Simulation summary

## TiO2 (titanium(IV) oxide) (Pnma), (010) surface, d_slab = 5.7 Å
DFT-PBE results
surface energy: 0.21 J/m2
experiment: TiO2 (rutile, P42/mnm): mean surface energy = 2.2 J/m² (anhydrous surface)